Calculations on the band of the umbrella of CH3 bonded to C (mixed with the wag of CH2 bonded to C and N; 2 modes per cell) at the reacting site before the step N-Hf(NH2)(NEtMe)2* + NH3 → N-Hf(NH2)2(NEtMe)* + HNEtMe (earlier: Hf(NEtMe)4 binds at N-H and loses NEtMe as HNEtMe, then NH3 replaces the grafted group's NEtMe with NH2, releasing HNEtMe) on (0001) surface of β-Si<sub>3</sub>N<sub>4</sub> bearing 6.0 NH<sub>2</sub> and 6.0 NH per square nanometer (1.5 nm² per periodic cell) with r2SCAN+rVV10 (remark: not checked against measurements) yield an infrared intensity (per cell, field normal to the surface) of 0.4 km/mol.
Calculations on a Zr-site vacancy complexed with an O-site vacancy in ZrHfO<sub>4</sub> (Pc) (at an O site coordinated by 2 Hf and 2 Zr (mean distance 2.19 Å), magnetic moment 0 μB in charge state +2 and 1 μB in charge state +1, metastable configuration in charge state +1) with HSE06 yield a mass-weighted displacement ΔQ between the charge states (+2/+1) of 6.51 amu^½ Å and a largest displacement of an atom between the charge states (+2/+1) of 1.07 Å.
Calculations on Ta on the Hf site complexed with Lu on the Hf site in monoclinic HfO<sub>2</sub> (P2<sub>1</sub>/c) (charge -1, spin 1/2, about C1 symmetry, nucleus: Ta with 7 O at 2.00 to 2.24 Å, part of the defect and with the most spin) with r2SCAN on HSE06 geometries yield a net spin on the atom (in its Voronoi cell) of 0.642 electrons.
Calculations on the band of the Si-O stretch of O bonded to Hf and Si (mixed with the Hf-O stretch of O bonded to Hf and Si; one mode per cell) at the reacting site after the step Hf-O-H* + ZnEt2 → Hf-O-ZnEt* + C2H6 (earlier: HfCl4 binds at O-H and loses Cl as HCl, then H2O replaces the grafted group's Cl with OH, releasing HCl (three times)) on α-cristobalite SiO<sub>2</sub>(101) slab bearing 4.9 single silanols (≡Si-OH) per square nanometer of surface (1.6 nm² per periodic cell) with r2SCAN+rVV10 (remark: such values missed their lab check in r2SCAN+rVV10; the product may have lower forms) yield a harmonic wavenumber of 1042 cm-1 and a harmonic wavenumber with D in place of H of 1038 cm-1.